First-principles data

Crystal	Symmetry	Functional	Spacing between the uppermost valence band and the next one of like spin [eV]
Ni$_{7}$UO$_{2}$(BO$_{4}$)$_{2}$(BO$_{3}$)$_{2}$	Pnnm	r2SCAN+U	0.01